Simulation summary

| compound | symmetry | system | method | remark | result |
|---|---|---|---|---|---|
| InSb | F-43m | As on In's site at the intrinsic stacking fault on (111), charge 0 | r²SCAN (VASP) | not checked against measurements; the reference site may not be converged | segregation energy at the site closest to the fault plane (negative = bound) -0.037 eV |
| the second intermediate in the aqueous cleavage of the Si-N bond of Si(NH2)2(OH)-NHSiH3 (a cluster model of silicon nitride) by acid hydrolysis with H3O⁺ | - | 3 further explicit waters, etchant at 1 mol/L, associative path; at this point: adduct | ωB97M-V/SMD//B3LYP-D4 | - | Wiberg index of the scissile Si–N bond to the leaving group 0.73; IAO net charge q(Si) of the central atom 1.79 e; leaving-nitrogen IAO charge -1.18 e |
| Si(100)(2×1)-F, one F atop each dimer atom | - | etch step F2(g) → F (on a further Si and a further Si) + F (on its neighbour Si), with the surface's Si-Si parted (the first reaction of F2 near the Ge-Si dimer bond of (*Si)2(*SiF)GeF; Ge in place of the reacting Si atom), simulation cell with a 1.18 nm² cross-section parallel to the surface | transition-state theory on r²SCAN+rVV10 | this method missed its lab check on barriers; another bond may react more easily | log10 of the rate per empty site in s⁻¹ for gas-phase reactant at 1 Torr crossing the barrier at 250 °C 4.2; log10 of the rate per empty site in s⁻¹ for gas-phase reactant at 1 Torr crossing the barrier at 600 °C 3.8 |
| amorphous Si3N4, surface groups: 4.3 NH2/nm² + 4.3 NH/nm² | - | (tert-butyl)(dimethylamino)dimethylsilane adsorbed, 1.16 nm² slab cell, gas phase at 10 Pa | transition-state theory on HSE06-D3(BJ)//r²SCAN+rVV10 | not checked against measurements; one patch of a glass that a learned potential made; the slab has a lower form | log10(θ) at adsorption-desorption equilibrium for the intact molecule, 250 °C, reactions ignored -7.8 |
| polar orthorhombic HfO2 with Ce substituting for 6.25% of the cations | - | (111) layer under equibiaxial strain of +3%, one Hf30Ce2O64 special quasi-random cell, domain-wall-free switching through Pbcm with oxygen displaced across the cation layers | HSE06 on r²SCAN+rVV10 geometries | not checked against measurements | ΔE_sw (switching barrier) 213.7 meV per formula unit |
| aqueous [Ga(C2H3O2)2(H2O)4]⁺ | - | octahedral, singlet, ligand bound by 2 carboxyl O; ligand, in any protonation state: acetate | B3LYP-D4/C-PCM with no outer waters | - | distance from the Ga center to the coordinated carboxyl oxygen 1.941 Å; r_min(Ga–O_water) 2.011 Å; greatest gallium–oxygen bond length to an aqua ligand 2.056 Å |
| alpha-quartz SiO2 | P3221 | Al on Si's site, in its lowest form at each charge | HSEsol | not checked against measurements | relaxation volume ΔV_rel of the 0 charge state 8.3 Å^3 |
| rock salt AlN with Ca on 12.5% of the cation sites and Zr on 12.5% of the cation sites | - | stress-free, one quasi-random Al36Ca6Zr6N48 cell | HSE06 on r²SCAN+rVV10 geometries | the same calculation in r2SCAN+rVV10 missed its lab check | ΔE relative to wurtzite 258.6 meV per formula unit |
| Al–O bond cleavage in AlF2(H2O)-OAl(OH)2(H2O) (a cluster model of Al2O3) by HF together with H3O⁺ in aqueous solution | - | 3 extra explicit H2O, [preassociated etchant] = 1 M, via initial coordination of the entering group to the metal | ωB97M-V/SMD//B3LYP-D4 | this method missed its lab check; includes the metal's uptake of water; the metal may hold too few waters; forms with a further bridge, which can be much lower, were left out | reactant complex (RC) electronic energy relative to infinitely separated reactants -114.1 kJ mol⁻¹; electronic energy of the first saddle point (Al–F bond formation) measured from the separated reactants -87.7 kJ mol⁻¹; electronic energy ΔE of the intact-bond intermediate with a new non-aqua ligand on the metal, measured from the isolated reactants -158.0 kJ mol⁻¹; electronic energy of TS2 (Al-O bond cleavage) relative to the separated reactants -128.7 kJ mol⁻¹; product complex (PC) electronic energy relative to infinitely separated reactants -119.8 kJ mol⁻¹ |
| amorphous InGaZnO_x (In/Ga/Zn molar ratio 1/2/1) | - | O atom (bonded to 3 Ga; 2.94 Å from the defect) at an O vacancy holding one H (charge -1; as H on metal; the missing O was bonded to 3 Ga; nearest metals Ga at 1.4 Å, Zn at 2.0 Å, Ga at 2.3 Å, Zn at 3.0 Å and Ga at 3.2 Å) | HSE06 on r²SCAN geometries | such values missed their lab check; a learned potential made the glass; metals trap two of the electrons, and in HSE06 such forms are almost never as stable as charge +1 | ¹⁷O NMR quadrupolar coupling parameter C_Q 5.70 MHz |
| initially bare Al(111), after adsorbing 14.5 O per nm² | - | reaction 1/2 O2(g) → O(surface), 0.83 nm² cell | rev-vdW-DF2//r²SCAN+rVV10 | r2SCAN+rVV10 missed its lab check | ΔE_r averaged over coverage from 0 to this value -4.85 eV; average reaction energy from 10.9 per nm² to this coverage -5.12 eV |
| AsGa | - | aluminum interstitial (Al_i) | DD-RSH-CAM | the guest may have taken a host atom's site | shortest Al–As separation, defect charge +1 2.40 Å |